First-principles data

At the PBEsol ΔSCF on r2SCAN+rVV10 geometries level, a surface O atom (bonded to 2 Si, and to Hf of the adsorbate; 0.5 Å below the adsorbate-free surface's top heavy atom) beside intact adsorbed HfCp2Cl2 on dried a-SiO$_{2}$ with strained, exposed Si atoms and 1.4 free OH groups per nm² (0.69 nm⁻² coverage) (remark: its lab check passed, but had no case like this; one small patch, and a learned potential made the glass; the surface is metastable, as it has a lower form) shows an O 1s core-level binding energy (CLBE, from the surface's pre-adsorption vacuum level, aligned to one measured peak) of 537.47 eV and a ΔBE(O 1s) vs. the substrate peak of -0.71 eV.